Computed values

| crystal | symmetry | functional | net moment [μB/atom] |
|---|---|---|---|
| CoPt2Pd | P-1 | DFT-PBEsol | 0.7 |